{"compound": "α-aluminum(III) oxide", "system": "V_Al, charge +1, spin 1, about C1 symmetry, nucleus: Al with 6 O at 1.81 to 2.00 Å, 1.93 Å from the atom with the most spin", "method": "HSE06", "remark": "the state is in doubt", "²⁷Al CQ [MHz]": 4.34, "quadrupole asymmetry parameter": 0.82, "spin-up minus spin-down electron count in the atom's Voronoi cell [electrons]": -0.007, "PAW-sphere s spin population of the atom [electrons]": -0.002, "p contribution to the site's PAW-sphere spin magnetisation [electrons]": -0.004, "Nd↑ − Nd↓ in the atom's PAW sphere [electrons]": -0.001}
{"compound": "wurtzite AlN", "space_group": "P63mc", "system": "O on N's site next to a vacancy of Al, charge -1, spin 1/2, about C1 symmetry, nucleus: Al with 4 N at 1.87 to 1.90 Å, 1.87 Å from the atom with the most spin", "method": "HSE06", "²⁷Al CQ [MHz]": 3.72, "quadrupole asymmetry parameter": 0.74, "spin-up minus spin-down electron count in the atom's Voronoi cell [electrons]": 0.000, "PAW-sphere s spin population of the atom [electrons]": -0.003, "p contribution to the site's PAW-sphere spin magnetisation [electrons]": -0.005, "Nd↑ − Nd↓ in the atom's PAW sphere [electrons]": 0.004}